Calculated properties

With r²SCAN+SOC, we obtain for the (110) surface of Sc2RhPd [P4/mmm] (6.8 Å film) (remark: doubtful) a N(E) within ~0.2 eV of E_F of 0.541 states/eV per atom. Calculations on BaGe2YZn2 [P-3m1] with HSE06 yield a N(E) within ~0.2 eV of E_F of 0.517 states/eV per atom.